First-principles data

When NiPtF6 (R-3) (+0.75% biaxial strain in the (10-10) plane) is calculated with PBEsol+U, the net moment is 0.2 μB/atom. In experiments on unstrained NiPtF6 (LiSbF6 type, R-3), the saturation moment per atom is 0.136 μB (4.2 K, magnetization vs 1/H).